Calculations on Ir11Zn6B5 in Pmm2 with r²SCAN yield an average net Bader charge per Ir atom of -0.48 e, an average net Bader charge per Zn atom of 0.67 e and an average net Bader charge per B atom of 0.26 e. With r²SCAN, we obtain for TiVCr in Amm2 an average net Bader charge per Ti atom of 1.16 e, an average net Bader charge per V atom of -0.28 e and an average net Bader charge per Cr atom of -0.88 e. Calculations on Mg2ZrAg in P4/mmm with r²SCAN yield an average net Bader charge per Mg atom of 1.38 e, an average net Bader charge per Zr atom of -1.14 e and an average net Bader charge per Ag atom of -1.61 e. Calculations on Au5Sb in P-62m with r²SCAN yield an average net Bader charge per Au atom of -0.13 e and an average net Bader charge per Sb atom of 0.66 e. With r²SCAN, we obtain for La4Cu2Ag5 in P2/m an average net Bader charge per La atom of 1.44 e, an average net Bader charge per Cu atom of -0.74 e and an average net Bader charge per Ag atom of -0.85 e. With r²SCAN, we obtain for SrNiAgGe2 in I-4m2 an average net Bader charge per Sr atom of 1.39 e, an average net Bader charge per Ni atom of -0.21 e, an average net Bader charge per Ag atom of -0.35 e and an average net Bader charge per Ge atom of -0.41 e. With r2SCAN+U+rVV10, we obtain for PbMgMnBr6 in P-31c an average net Bader charge per Pb atom of 1.25 e, an average net Bader charge per Mg atom of 1.71 e, an average net Bader charge per Mn atom of 1.37 e and an average net Bader charge per Br atom of -0.72 e. With r²SCAN, we obtain for YScS2 in R3m an average net Bader charge per Y atom of 1.54 e, an average net Bader charge per Sc atom of 1.67 e and an average net Bader charge per S atom of -1.60 e. With r²SCAN, we obtain for YScRh in P-62m an average net Bader charge per Y atom of 1.50 e, an average net Bader charge per Sc atom of 1.31 e and an average net Bader charge per Rh atom of -2.81 e. With r²SCAN, we obtain for KGaP2O7 in P2_1/c an average net Bader charge per K atom of 0.90 e, an average net Bader charge per Ga atom of 2.16 e, an average net Bader charge per P atom of 3.89 e and an average net Bader charge per O atom of -1.55 e. With r2SCAN+rVV10, we obtain for Cs2TaAt6 in I4/mmm an average net Bader charge per Cs atom of 0.82 e, an average net Bader charge per Ta atom of 1.54 e and an average net Bader charge per At atom of -0.53 e. With r²SCAN, we obtain for Heusler HoAg2In an average net Bader charge per Ho atom of 1.56 e, an average net Bader charge per Ag atom of -0.74 e and an average net Bader charge per In atom of -0.08 e. With r2SCAN+rVV10, we obtain for Tl2PtAs2S6 in P-3 an average net Bader charge per Tl atom of 0.65 e, an average net Bader charge per Pt atom of 0.55 e, an average net Bader charge per As atom of 0.81 e and an average net Bader charge per S atom of -0.57 e. Calculations on Rb2K3InBr6 in C2/m with r2SCAN+rVV10 yield an average net Bader charge per Rb atom of 0.83 e, an average net Bader charge per K atom of 0.84 e, an average net Bader charge per In atom of 0.72 e and an average net Bader charge per Br atom of -0.82 e. Calculations on CaGaBi2 in P4/nmm with r2SCAN+rVV10 yield an average net Bader charge per Ca atom of 1.37 e, an average net Bader charge per Ga atom of -0.19 e and an average net Bader charge per Bi atom of -0.59 e. With r2SCAN+rVV10, we obtain for KAgSn2Cl6 in P1 an average net Bader charge per K atom of 0.87 e, an average net Bader charge per Ag atom of 0.62 e, an average net Bader charge per Sn atom of 1.29 e and an average net Bader charge per Cl atom of -0.68 e. With r²SCAN, we obtain for ErZn12 in I4/mmm an average net Bader charge per Er atom of 1.53 e and an average net Bader charge per Zn atom of -0.13 e. Calculations on C16H26Cl4N2O8Pt in P-1 with r2SCAN+rVV10 yield an average net Bader charge per N atom of -1.04 e, an average net Bader charge per H atom of 0.26 e, an average net Bader charge per Pt atom of 0.55 e, an average net Bader charge per C atom of 0.42 e, an average net Bader charge per O atom of -1.22 e and an average net Bader charge per Cl atom of -0.54 e. Calculations on MgZn2Se3 in Cc with r²SCAN yield an average net Bader charge per Mg atom of 1.65 e, an average net Bader charge per Zn atom of 0.84 e and an average net Bader charge per Se atom of -1.11 e. With r2SCAN+rVV10, we obtain for C15H14INO in P2_1 an average net Bader charge per C atom of 0.12 e, an average net Bader charge per H atom of 0.05 e, an average net Bader charge per O atom of -1.16 e, an average net Bader charge per N atom of -1.34 e and an average net Bader charge per I atom of 0.10 e. With r²SCAN, we obtain for CaAgP3O9 in P-1 an average net Bader charge per Ag atom of 0.75 e, an average net Bader charge per Ca atom of 1.69 e, an average net Bader charge per P atom of 3.87 e and an average net Bader charge per O atom of -1.56 e. With r²SCAN, we obtain for IrBiP in P21/c an average net Bader charge per Ir atom of -0.44 e, an average net Bader charge per Bi atom of 0.55 e and an average net Bader charge per P atom of -0.11 e. Calculations on CaSnS3 in P2_1/c with r2SCAN+rVV10 yield an average net Bader charge per Ca atom of 1.53 e, an average net Bader charge per Sn atom of 1.58 e and an average net Bader charge per S atom of -1.04 e. Calculations on C12H15Cl3 in P-1 with r2SCAN+rVV10 yield an average net Bader charge per C atom of 0.01 e, an average net Bader charge per H atom of 0.05 e and an average net Bader charge per Cl atom of -0.31 e. With r2SCAN+rVV10, we obtain for Cu2ZnNiTe4 in I-42m an average net Bader charge per Cu atom of 0.20 e, an average net Bader charge per Zn atom of 0.52 e, an average net Bader charge per Ni atom of 0.17 e and an average net Bader charge per Te atom of -0.27 e. Calculations on CaInSn2 in P4/mmm with r²SCAN yield an average net Bader charge per Ca atom of 1.32 e, an average net Bader charge per In atom of -0.18 e and an average net Bader charge per Sn atom of -0.57 e. Calculations on ScMgB4 in P6/mmm with r²SCAN yield an average net Bader charge per Sc atom of 1.61 e, an average net Bader charge per Mg atom of 1.68 e and an average net Bader charge per B atom of -0.82 e. With r²SCAN, we obtain for Ta6Cr5Mn in Immm an average net Bader charge per Ta atom of 0.38 e, an average net Bader charge per Cr atom of -0.29 e and an average net Bader charge per Mn atom of -0.78 e. With r²SCAN, we obtain for Y2Cu(SO4)2(TeO3)2 in P-1 an average net Bader charge per Y atom of 2.35 e, an average net Bader charge per Cu atom of 1.25 e, an average net Bader charge per Te atom of 2.43 e, an average net Bader charge per S atom of 4.09 e and an average net Bader charge per O atom of -1.36 e. Calculations on Cs2Hf(BO3)2 in R-3m with r2SCAN+rVV10 yield an average net Bader charge per Cs atom of 0.85 e, an average net Bader charge per Hf atom of 2.79 e, an average net Bader charge per B atom of 2.41 e and an average net Bader charge per O atom of -1.55 e. Calculations on Mn2Ir5SiB2 in P4/mbm with r²SCAN yield an average net Bader charge per Mn atom of 1.07 e, an average net Bader charge per Ir atom of -0.72 e, an average net Bader charge per Si atom of 1.18 e and an average net Bader charge per B atom of 0.15 e. With r²SCAN, we obtain for Ba4Pt2Au in I-42d an average net Bader charge per Ba atom of 1.17 e, an average net Bader charge per Pt atom of -1.68 e and an average net Bader charge per Au atom of -1.31 e.